Calculated properties

At the DFT (PBEsol) level, BaCaGeS₄ [P2₁/m, #11] (uniaxially strained by -2% along [100]) shows a hole eff. mass (directional harmonic avg.) of 0.636 m_e, a total energy per atom referenced to zero strain of 1.711 meV atom⁻¹ and a σ (uniaxial, tension positive) of -1.011 GPa.

At the DFT (PBEsol) level, MnFe₁₁Pt₂Pd₂ [Amm2, #38] shows a formation energy from the elements of 0.04 eV atom⁻¹.

At the EV93 level, WHfS₂Te₂ [P-3m1, #164] (ε_biax = -0.5% in the (0001) plane) shows a DOS near EF (about ±0.4 eV) of 0.452 states/eV per atom.

At the TPSSh level, Li₂BaCrO₄ [I-42m, #121] (↑↑↓↓) shows a calculated band gap of 2.69 eV.

At the DFT (PBEsol) level, Rb₂PdNiH₆ [P-3m1, #164] (remark: without LO-TO splitting) shows a highest optical phonon frequency at Γ of 1515 cm⁻¹.

At the DFT (PBEsol) level, WMo₃VC₅ [Amm2, #38] (+2% [001] uniaxial strain, lateral dimensions fixed) shows a DOS near EF (about ±0.2 eV) of 0.388 states/eV per atom, a total energy per atom referenced to zero strain of 6.575 meV atom⁻¹ and a σ (uniaxial, tension positive) of 11.65 GPa.

According to SevenNet-l3i5 (machine-learned potential), Sr₂ScNbO₆ [P4/mcc, #124] has a highest zone-center phonon frequency of the computed cell of 784.9 cm⁻¹ and a relative energy E_rel (reference: I4/m ordering) of 19.83 meV atom⁻¹.

According to HSE06 hybrid DFT, TiZn₂Al₅ [C2/m, #12] (under biaxial strain of +2% in the (010) plane, other dimensions fixed) has a DOS near EF (about ±0.2 eV) of 0.250 states/eV per atom, a total energy per atom referenced to zero strain of 8.123 meV atom⁻¹ and an avg. in-plane stress (+ = tension) of 3.837 GPa.

According to HSE06@PBE, potassium hexafluoroantimonate(V) [Fm-3m, #225] (uniaxially strained by +1% along [001]) has a calculated direct gap Eg,dir of 7.821 eV.

According to SevenNet-l3i5 (machine-learned potential), ordered Cd₀.₂₅Mg₀.₇₅O [R-3m, #166] has a bulk modulus B of 146 GPa.

At the DFT (PBEsol) level, Hf5Mn4Cu [P4/mmm] (-2.4% uniaxial strain along [110]) shows a V/N of 15.4 Å^3/atom.

At the optPBE-vdW level, Cu2HgSnTe4 [I-42m] (+3% biaxial strain in the (100) plane) shows a calculated band gap of 0.00 eV.